Calculated properties

ordered Ge0.5SiSn0.5C (Cm, No. 8) was studied in LDA, where its density of states N(E) averaged over approximately EF ± 0.4 eV equals 0.094 states/eV per atom. Within PBEsol, a neutral Al antisite on the Rh site in AlRh3 (P6_3/mmc, No. 194) (periodic cell with 24 atoms) is found to have a density of states N(E) averaged over approximately EF ± 0.4 eV of 0.959 states/eV per atom. Al9NbTaTi (Fmm2, No. 42) was studied in r2SCAN, where its density of states N(E) averaged over approximately EF ± 0.4 eV equals 0.256 states/eV per atom. N3Nb2V (P-62m, No. 189) was studied in r2SCAN, where its density of states N(E) averaged over approximately EF ± 0.4 eV equals 0.129 states/eV per atom. Within BLYP, neutral C at an interstitial site in γ-pentatantalum trisilicide (periodic cell with 32 atoms) is found to have a density of states N(E) averaged over approximately EF ± 0.4 eV of 0.470 states/eV per atom. Within WC, N on the O site (2-fold site) in Ba2Cu2LaO8Ta (P4/mmm, No. 123) (1 out of 16) (remark: doubtful) is found to have a density of states N(E) averaged over approximately EF ± 0.4 eV of 0.326 states/eV per atom. A neutral Nb antisite on the Ti site in B4NbTi (P-3m1, No. 164) (periodic cell with 54 atoms) was studied in r2SCAN, where its density of states N(E) averaged over approximately EF ± 0.4 eV equals 0.254 states/eV per atom. Within PBE+D3(BJ), ordered NbWS3.5Se0.5 (Pm, No. 6) (remark: doubtful) is found to have a density of states N(E) averaged over approximately EF ± 0.4 eV of 0.446 states/eV per atom. CN3Zr4 (Pmmm, No. 47) was studied in r2SCAN, where its density of states N(E) averaged over approximately EF ± 0.4 eV equals 0.303 states/eV per atom. A neutral C vacancy (site 3 of 3) in C3Hf2NTi2 (R3m, No. 160) (periodic cell with 32 atoms) was studied in LAK, where its density of states N(E) averaged over approximately EF ± 0.4 eV equals 0.222 states/eV per atom. Within RPBE+U, Al6MoTi (C2/m, No. 12) is found to have a density of states N(E) averaged over approximately EF ± 0.4 eV of 0.229 states/eV per atom. Mg on the Ca site in cubic perovskite CaH3Ni (1 out of 8) was studied in r2SCAN (remark: doubtful), where its density of states N(E) averaged over approximately EF ± 0.4 eV equals 0.168 states/eV per atom. Al on the Ge site in Cu2GeO4 (Fddd, No. 70) (1 out of 4) was studied in PBE+D3, where its density of states N(E) averaged over approximately EF ± 0.4 eV equals 0.488 states/eV per atom. Nb on the vanadium site in A15 trivanadium silicide (1 out of 24) was studied in PBEsol, where its density of states N(E) averaged over approximately EF ± 0.4 eV equals 1.217 states/eV per atom. P substituting for Se (site 4 of 6) in NbWSe3Te (Pm) (16.7% P) was studied in vdW-DF-C09, where its density of states N(E) averaged over approximately EF ± 0.4 eV equals 0.419 states/eV per atom. Cl on the S site (next to 3 Ta) in ordered Nb0.5Ta0.5SSe (P3m1, No. 156) (1 out of 8) was studied in PBE+D3(BJ), where its density of states N(E) averaged over approximately EF ± 0.4 eV equals 0.569 states/eV per atom. Within PBE, a neutral Co antisite on the Ni site in Al4CoNiRu2 (R-3m, No. 166) (periodic cell with 32 atoms) is found to have a density of states N(E) averaged over approximately EF ± 0.4 eV of 0.289 states/eV per atom. Within LDA, ordered Ge0.5Si4.5C (Pm, No. 6) is found to have a density of states N(E) averaged over approximately EF ± 0.4 eV of 0.093 states/eV per atom. Ni6CuIn5 (Pmm2) was studied in PBE, where its density of states N(E) averaged over approximately EF ± 0.4 eV equals 0.521 states/eV per atom. Within PBE, LiPdPt6 (P4/mmm, No. 123) is found to have a density of states N(E) averaged over approximately EF ± 0.4 eV of 1.070 states/eV per atom. Within r2SCAN, VCoSi (Pnma) is found to have a density of states N(E) averaged over approximately EF ± 0.4 eV of 0.619 states/eV per atom. Within r2SCAN, Cl on the S site (next to 2 Nb and 1 Ti) in NbS4Ti (Cmmm, No. 65) (1 out of 16) is found to have a density of states N(E) averaged over approximately EF ± 0.4 eV of 0.438 states/eV per atom. A neutral Zr vacancy in N3Ti2Zr (I4/mmm, No. 139) (periodic cell with 30 atoms) was studied in PBE, where its density of states N(E) averaged over approximately EF ± 0.4 eV equals 0.352 states/eV per atom. PtPd3Si4 (Cmc21) was studied in PBE, where its density of states N(E) averaged over approximately EF ± 0.4 eV equals 0.271 states/eV per atom. Ge5As3 (Pm-3m) was studied in TPSS, where its density of states N(E) averaged over approximately EF ± 0.4 eV equals 0.435 states/eV per atom. Within rSCAN, a neutral Ni vacancy in Fe3Ni (Fm-3m) (32-atom cell) is found to have a density of states N(E) averaged over approximately EF ± 0.4 eV of 0.560 states/eV per atom, a spin polarization P close to the Fermi level of -51.60 %, a total magnetic moment per cell of 72.65 μ_B and a largest local spin magnetic moment μ_spin of 2.989 μ_B. Bi substituting for Si in B20 NiSi (P213) (25% Bi) was studied in rev-vdW-DF2, where its density of states N(E) averaged over approximately EF ± 0.4 eV equals 0.458 states/eV per atom. A neutral Ti vacancy (site 1 of 3) in Si4TaTi3 (Pmmm, No. 47) (periodic cell with 32 atoms) was studied in r2SCAN, where its density of states N(E) averaged over approximately EF ± 0.4 eV equals 0.528 states/eV per atom. Nb6CN2 (P312) was studied in PBEsol, where its density of states N(E) averaged over approximately EF ± 0.4 eV equals 0.362 states/eV per atom and its enthalpy of mixing ΔH_mix from the P-31m end members Nb2N and Nb2C equals -22.39 meV/atom. B on the C site (site 2 of 4) in C4NbSi3 (P3m1, No. 156) (1 out of 16) was studied in BLYP, where its density of states N(E) averaged over approximately EF ± 0.4 eV equals 0.270 states/eV per atom. A neutral Fe vacancy in FeI2 (iron(II) iodide) (P-3m1, No. 164) (periodic cell with 24 atoms) was studied in r2SCAN+rVV10, where its density of states N(E) averaged over approximately EF ± 0.4 eV equals 0.670 states/eV per atom, its spin polarization P close to the Fermi level equals -21.79 %, its total magnetic moment per cell equals 2.554 μ_B and its largest local spin magnetic moment μ_spin equals 3.678 μ_B. A neutral Si vacancy (10-fold site) in NbSi4Ti (F222, No. 22) (periodic cell with 36 atoms) was studied in PBEsol, where its density of states N(E) averaged over approximately EF ± 0.4 eV equals 0.350 states/eV per atom.